Calculated properties

Within diffusion Monte Carlo on cohesion (with LDA's fixed nodes), AsLi₃O₄ (Pmn2₁) is found to have a cohesive energy by diffusion Monte Carlo of 4.53 eV per atom.